| formula | symmetry | system | theory | result |
|---|---|---|---|---|
| smithsonite (ZnCO3) | R-3c | (10-17) surface, ending in half a plane of ZnO2 over CO and ZnO2, from the bulk band edges | r²SCAN | CBM depth below vacuum 2.89 eV |
| GdZnGa | P6_3/mmc, hexagonal | (0001) slab, outermost layer Gd, subsurface ZnGa | r²SCAN | workfunction 3.02 eV |